Computed values

## amorphous Ga-Zn-O with Ga:Zn = 2:1, Ga atom (neighbours O at 1.84, 1.87 and 1.88 Å; nearest metal Zn at 2.80 Å; 2.07 Å from the defect) with the most spin in its sphere at an O vacancy (charge +1; the missing O was bonded to 2 Ga and 1 Zn; nearest metals Zn at 1.9 Å, Ga at 2.1 Å, Ga at 2.3 Å, Ga at 3.5 Å and Zn at 3.8 Å)
DFT (r2SCAN) results
remark: not checked against measurements; a learned potential made the glass; this method's Ga and In couplings were 30 to 70% too small in two measured radicals; the isotropic part lacks core polarization; this form is never the stable one in HSE06
a_iso for ⁶⁹Ga: 1483 MHz
⁶⁹Ga principal hyperfine coupling (smallest in magnitude): 1415 MHz
⁶⁹Ga hyperfine principal value (intermediate in magnitude): 1416 MHz
⁶⁹Ga hyperfine principal value (largest in magnitude): 1618 MHz

## diamond cubic Si (space group Fd-3m, cubic), interstitial Tc (Tc(i)), charge -1, spin 1, about Td symmetry, nucleus: Tc with 10 Si at 2.44 to 2.72 Å, part of the defect and with the most spin
r2SCAN on HSE06 geometries results
remark: transition-metal guests' couplings missed their lab check; sensitive to the k-mesh; the orbital term is left out, and may be large
isotropic ⁹⁹Tc hyperfine coupling a: -180 MHz
axial ⁹⁹Tc hyperfine coupling b (A∥ = a + 2b): 0.00 MHz

## gas-phase reaction TaH5 + H2S → TaH4(SH) + H2
PBE0-D3(BJ) results
remark: not checked against measurements
enthalpy of reaction at 298 K: -140.2 kJ mol⁻¹
molar reaction entropy Δ_rS_m at 298 K and 1 bar: -28 J/(mol K)

## the gas-phase ion-pair formation e⁻ + ZrCl4(CO) → ZrCl4⁻ + CO⁺ + e⁻
ωB97M-V//ωB97X-D3(BJ) results
remark: not checked against measurements
0 K thermochemical limit for the reaction: 12.75 eV

## wurtzite AlN (space group P6_3mc, hexagonal), substitutional Ca on the Al site (Ca(Al)), charge -1, no free-carrier scattering, 1e20 defects/cm³, averaged over directions
r2SCAN + T-matrix and Boltzmann transport results
remark: this method missed its lab check on dopants that give free carriers; the defect's scattering is probably a little low
lattice thermal conductivity at 300 K with a boundary scattering length of 20 nm: 29.1 W m⁻¹ K⁻¹
lattice thermal conductivity at 300 K with a boundary scattering length of 100 nm: 60.7 W m⁻¹ K⁻¹
lattice thermal conductivity at 300 K with a boundary scattering length of 1000 nm: 100 W m⁻¹ K⁻¹

## first transition state in the aqueous cleavage of the Si-H bond of Si(OH)3-H by water, 3 further explicit waters, in pure water, associative path; at this point: Si-O forms and 2 H transfers
B3LYP-D4/C-PCM results
r(Si–H_leaving): 1.488 Å
modulus of the imaginary frequency ωi: 674 1/cm
bond-forming Si–O distance: 1.827 Å
angle of the bond being formed to the leaving-group bond: 89 deg

## thermal ALD Ru on Ru(0001), pulse sequence [RuCl2(CO)3]2 → HCHO, doses: 10 Pa for 2 s then 100 Pa for 10 s, with 5 s purges
a mean-field microkinetic model on optB88-vdW//rev-vdW-DF2 (worse than guessing on published processes) results
remark: this model missed its lab check; the model has no sink for the precursor's carbon, so any that stays limits growth; self-limited growth
net growth per cycle of ruthenium at a deposition temperature of 200 °C: 0.18 atoms/nm²
net growth per cycle of ruthenium at a deposition temperature of 300 °C: 3.1 atoms/nm²

## gas-phase electron-impact ion-pair formation GeH2F + e⁻ → GeH2⁺ (weakly bound complex) + F⁻ + e⁻
r2SCAN-D4//ωB97X-D3(BJ) results
remark: not checked against measurements
0 K thermochemical limit for the reaction: 10.03 eV

## polar o-HfO2 co-doped on the cation sublattice with Ca (6.25%) and Mo (6.25%), stress-free, one quasi-random Hf28Ca2Mo2O64 cell
DFT-LDA results
remark: not checked against measurements
a lattice parameter: 5.183 Å
b-axis lattice constant: 4.985 Å
cell length c: 5.009 Å

## H atom loss from gas-phase NiHBr⁻ to give NiBr⁻
ωB97M-V//ωB97X-D3(BJ) results
remark: not checked against measurements; a ground state's spin is unsure
dissociation energy D_0: 3.52 eV

## bare (111)-oriented copper surface, N atom (bonded to 2 C, and to Cu of the surface) of intact adsorbed imidazole, coverage 1.14 per nm²
PBEsol ΔSCF on r2SCAN+rVV10 geometries results
remark: not checked against measurements; the hole is probably overscreened in this small cell
core-level N 1s binding-energy shift (relative to N bonded to 2 C in gaseous imidazole, after adding the adsorbate-free surface's work function): 0.23 eV

## amorphous InGaZnO4 with a low mass density of 5.24 g cm⁻³, O atom (bonded to 2 Ga and 1 Zn at 1.80 to 1.95 Å), defect-free, quenched sample 2
LAK on r2SCAN geometries results
remark: such values missed their lab check; a learned potential made the glass
oxygen-17 quadrupolar coupling C_Q: 4.63 MHz

## polar orthorhombic ZrO2 with Ce substituting for 6.25% of the cations, (001) film at -1% biaxial strain, one quasi-random Zr30Ce2O64 cell, single domain, axis 1 the long one and 3 along the polarization as counted from fluorite
DFT (r2SCAN) results
remark: not checked against measurements
elastic tensor component C44: 85 GPa
elastic tensor component C55: 85 GPa
elastic tensor component C66: 124 GPa

## bare W(110), reaction MoCl5 → MoCl4* + Cl* at a full inhibitor layer of C6H6 (bound by C6H6 → C6H5* + ½ H2; 2.7 per nm²), less one molecule per cell,, 1.48 nm² cell
rev-vdW-DF2//r2SCAN+rVV10 results
remark: not checked against measurements
ΔE, separated reactants → adsorbed products: -5.39 eV

## Pca2₁ Hf0.5Zr0.5O2 with 6.25% Ca on cation sites, compensated by vacancies on 3.12% of O sites, stress-free, one quasi-random Hf15Zr15Ca2O62 cell, uniform polarization reversal through the tetragonal structure
DFT-LDA results
remark: the same calculation in r2SCAN+rVV10 missed its lab check; the tetragonal structure is distorted; real films switch at far lower fields
Ec,int from the path's maximum slope, forward direction: 15.7 MV/cm
intrinsic switching field from the maximum slope of the energy path, backward: 10.7 MV/cm

## gaseous B(OH2), name: aquaboron
ωB97M-V//ωB97X-D3(BJ) results
B 2p character of the vertically ionized orbital: 92 %
contribution from outside the free atoms' occupied shells to the orbital emptied by vertical ionisation: 7 %
root-mean-square orbital radius r_rms of the electron removed by vertical ionization: 1.5 Å

## zincblende GaSb, interstitial F (F(i)), with the pure elements as reservoirs
hybrid DFT (HSE06) results
remark: an unsure finite-size correction; a lower state may be missing; not checked against measurements
formation energy with the Fermi level at midgap: -2.19 eV
thermodynamically stable charge state at EF = E_VBM + Eg/2: -1 e
formation energy at the VBM for charge state +1: -2.05 eV
formation energy at the VBM for charge state -1: -1.75 eV

## HCOOH* dissociation to HCOO* + H* on F/Ir(111) with 11.6 F atoms/nm², 1.03 nm² cell
harmonic transition-state theory on rev-vdW-DF2 results
remark: this method missed its lab check on clean surfaces' barriers; the barrier may be too high, as the path starts above the reactants' lowest state; any barrier to entering the layer is left out
log10 of the probability of reaction per impinging gas molecule at 300 °C, provided the layer does not block it: 0.0

## Pd2 Y3 (space group R-3, rhombohedral), r2SCAN structure
LAK results
remark: a lower, magnetic state may exist
ballistic-limit conductance per cross-sectional area, current crossing the (0001) plane: 0.303 ×10¹⁵ S/m²
ballistic-limit conductance per cross-sectional area, current crossing the (10-10) plane: 0.250 ×10¹⁵ S/m²
ballistic-limit conductance per cross-sectional area, current crossing the (11-20) plane: 0.250 ×10¹⁵ S/m²
ballistic-limit conductance per cross-sectional area, current crossing the (10-11) plane: 0.259 ×10¹⁵ S/m²

## wurtzite GaN with Be on 12.5% of the cation sites and Ti on 12.5% of the cation sites, stress-free, one quasi-random Ga36Be6Ti6N48 cell
hybrid DFT (HSE06) results
remark: not checked against measurements
ε11^S (static, ⊥ c): 10.71
static dielectric constant parallel to c at constant strain, ε∥^S: 12.92

## gaseous Ti(OEt)⁻, triplet, anion of: ethoxotitanium
PBE0-D3(BJ)//ωB97X-D3(BJ) results
remark: the singlet is spin-contaminated, so the true gap is probably about twice this
Eel(S = 0) − Eel(S = 1): 0.38 eV

## Pca2₁ Hf0.5Zr0.5O2 with 6.25% Ga on cation sites, compensated by vacancies on 1.56% of O sites, clamped to the polar phase's (111) plane at -1% biaxial strain, in its own lowest orientation, one quasi-random Hf15Zr15Ga2O63 cell
r2SCAN+rVV10 results
effective coordination number around Ga: 4.9
average bond distance of Ga to its bonded neighbors: 1.953 Å
effective coordination number around Hf: 6.7
average bond distance of Hf to its bonded neighbors: 2.122 Å
effective coordination number around Zr: 6.5
average bond distance of Zr to its bonded neighbors: 2.130 Å

## cyclo[CCCHCHCH]* → cyclo[CCCCHCH]* + H* on the Al-terminated (100) surface of RuAl
r2SCAN+rVV10//rev-vdW-DF2 results
remark: the same calculation in rev-vdW-DF2 missed its lab check
activation energy (Ea) relative to the adsorbed reactant state: 2.29 eV

## S vacancy near the interface of amorphous HfO2 on monolayer MoS2, 1.5 Å into the monolayer MoS2 from interface 1, total charge +1, reaction: H in the S vacancy → the vacancy + H on a nearby anion
r2SCAN+rVV10 results
remark: one path at one site in one model; not checked against measurements
forward energy barrier: 1.51 eV